Calculated properties

| Formula | Symmetry | Method | Result |
|---|---|---|---|
| TiHfC2 | P4/mmm | DFT (LDA) | volume 11.0 Å³/atom |
| tetragonal cadmium zinc oxide (CdZnO2) | P-4m2 | DFT-HSE06 | calculated band gap 1.42 eV |
| tetragonal barium hafnium zirconium oxide (Ba2HfZrO6) | P4/mmm | DFT-PBEsol | density 7.315 g/cm³; mean distance to the nearest neighbour 2.256 Å; lattice constant a 4.173 Å; lattice constant c 8.348 Å; mean distance from the Ba site to its 12 nearest neighbours 2.951 Å |
| orthorhombic La2OSe2 | Pnma | MACE-MPA-0+D3(BJ) (machine-learned potential) | volume 24.1 Å³/atom |